Computed values

formula & space group & system & theory & result \\
\hline
ScCu2InO4 & C2/m & +3% biaxial strain in the (010) plane, other dimensions held & GGA-PBEsol & E$_{strain}$ 25.20 meV/atom; mean in-plane stress (negative in compression) 9.850 GPa \\
InGaPSb & No. 160 & -0.75% (0001) biaxial strain & GGA-PBEsol & lattice parameter a 4.207 Å; lattice parameter c 20.82 Å; ρ$_{calc}$ 5.265 g/cm³; ⟨d$_{NN}$⟩ 2.469 Å; shortest Ga–X distance (X in the first shell) 2.352 Å; longest Ga bond length in the first coordination shell 2.606 Å \\